Computed values

Calculations on NbTiMoS6 [No. 156] with rVV10 yield an enthalpy of formation of -1.13 eV/atom. With DFT (PBEsol), we obtain for NbVN2 [Imm2] (-1.2% uniaxial strain along [001]) a lattice parameter along the a axis of 2.858 Å, a unit-cell edge length b of 5.497 Å, a c of 4.845 Å, a ρ of 7.499 g/cm³, a ⟨dNN⟩ of 2.113 Å and a minimum first-shell coordination distance d_min of Nb of 2.112 Å. With DFT (PBEsol), we obtain for TaV2Pd9 [No. 164] (remark: doubtful) an excess enthalpy over a mechanical mixture of Pm-3m VPd3 and Pm-3m TaPd3 of -50.43 meV per atom. Calculations on Ti3Au2Ga [No. 123] with DFT (PBEsol) yield a bulk resistivity at room temperature of 24.4 μΩ cm. Calculations on NbW6 [R-3m] with DFT (PBEsol) (remark: without LO-TO splitting) yield a maximum zone-center phonon frequency (no LO-TO splitting) of 248 cm⁻¹. Calculations on scandium aluminate [No. 155] with mBJ (remark: doubtful) yield an orientationally averaged effective hole mass (harmonic average) of 1.937 m_0. With DFT (r2SCAN), we obtain for CaBiS2Br [No. 12] (+3% biaxial strain parallel to (010), zero out-of-plane strain) (remark: without LO-TO splitting) a maximum zone-center phonon frequency (no LO-TO splitting) of 301 cm⁻¹. With DFT-LDA, we obtain for Nb3VO10 [No. 6] (remark: doubtful: it includes the strain energy of another functional's geometry) an enthalpy of formation of -2.79 eV/atom. Calculations on TiPtAg [I4mm] with SCAN+rVV10 yield a DOS within ~0.2 eV of EF of 0.422 states/eV per atom and an avg. Fermi velocity vF of 4.086 10⁵ m/s. With DFT (r2SCAN), we obtain for Zr2NbSi2 [P4/mbm] a ρ of 6.202 g/cm³, a ⟨dNN⟩ of 2.594 Å, a lattice parameter along the a axis of 6.884 Å, a c of 3.747 Å and a mean distance between the niobium site and the 4 closest atoms of 2.724 Å. Calculations on SrAg2P4 [No. 139] with LAK yield a DOS within ~0.2 eV of EF of 0.343 states/eV per atom. Calculations on Mg3N2 [R-3c] (+0.5% uniaxial strain along [0001]) with DFT (r2SCAN) yield a strain energy of 0.157 meV per atom and a σ_uniaxial (tensile > 0) of 0.960 GPa. With hybrid DFT (HSE06), we obtain for YPt5As [No. 123] (remark: doubtful: it includes the strain energy of another functional's geometry) an enthalpy of formation of -0.91 eV/atom. With DFT (PBEsol), we obtain for CsRb2TlCl4 [No. 139] a direction-averaged optical dielectric constant of 2.892, a n∞ (orientational average) of 1.700 and a Δn (ne − no) of -0.014. Calculations on Hf3TaN4 [Pmm2] (+2.25% uniaxial strain along [100], other dimensions held) with DFT (r2SCAN) yield a ⟨dNN⟩ of 2.237 Å, a minimum first-shell coordination distance d_min of Hf of 2.243 Å and a distance from Hf to its farthest first-shell neighbor of 2.300 Å. With DFT (r2SCAN), we obtain for CsRbNa2BrCl3 [No. 8] a lowest optical phonon frequency at Γ (imaginary shown as negative) of 51.84 cm⁻¹. With PET-MAD-S 1.6 (machine-learned potential), we obtain for TiPt2 [Immm] an enthalpy of formation of -0.95 eV/atom. With DFT (r2SCAN), we obtain for Hf2TaCN2 [No. 107] (constrained to the Hf2ZrCN2 lattice) a DOS within ~0.2 eV of EF of 0.277 states/eV per atom, a direction-averaged Drude plasma frequency of 6.481 eV, an ωp (basal plane) of 7.622 eV, a c-axis Drude plasma frequency of 3.133 eV, a ⟨ρλ⟩ (orientational average) of 9.876 10⁻¹⁶ Ω m² and a ρ0λ within the basal plane of 7.412 10⁻¹⁶ Ω m². Calculations on LiNbRhGa [F-43m] with HSE12s yield a computed minimum direct band gap of 1.446 eV. Calculations on CaYPt2 [No. 225] with rMS-RPBEl yield a computed band gap Eg of 0.00 eV. Calculations on PbCdSe2 [No. 160] with vdW-DF2 yield an enthalpy of formation of -0.54 eV/atom. Calculations on Cu2AlGaTe4 [I-4] with PBEsol+U (remark: doubtful) yield a direction-averaged optical dielectric constant of 10.37 and a n∞ (orientational average) of 3.219. With DFT (r2SCAN), we obtain for AgGaSe2O8 [No. 12] an enthalpy of formation of -0.92 eV/atom. With MACE-MPA-0 (machine-learned potential), we obtain for CoRh4Al5 [No. 83] an enthalpy of formation of -1.00 eV/atom. With DFT (PBEsol), we obtain for K2Li2ZrSe4 [No. 21] an enthalpy of formation of -1.26 eV/atom. Calculations on HfSSe [P3m1] with HSE06+D3(BJ) yield a computed band gap Eg of 0.84 eV. Calculations on Rh2CdHg3 [Cmmm] (+1.5% uniaxial strain along [010]) with DFT (r2SCAN) yield a lowest optical phonon frequency at Γ (imaginary shown as negative) of 53.83 cm⁻¹. Calculations on LuMoO4Cl [No. 2] (ε_biax = +2% in the (001) plane) with DFT (PBEsol) yield a computed minimum direct band gap of 2.913 eV. Calculations on CaClI [No. 156] with r2SCAN+rVV10 yield a computed minimum direct band gap of 4.683 eV. Calculations on Sc6Ga2C [No. 225] (constrained to the Sc6Ga2O lattice) with DFT (PBEsol) (remark: doubtful: the average over energy may be far from the value at the Fermi level itself, and can even change the other way) yield a DOS within ~0.2 eV of EF of 0.737 states/eV per atom. With PET-OMat-S (machine-learned potential), we obtain for MgCd3Te4 [P3m1] an average lattice thermal conductivity at room temperature of 4.222 W/(m K), a 300 K lattice thermal conductivity (LTC) transverse to the c axis of 4.431 W/(m K), a κL along the c axis at room temperature of 3.805 W/(m K) and a mean phonon thermal conductivity κph at room temperature, excluding phonon-isotope scattering of 4.292 W/(m K). Calculations on Y2RhAuAl4 [No. 38] with DFT (PBEsol) yield a bulk resistivity at room temperature of 32.2 μΩ cm.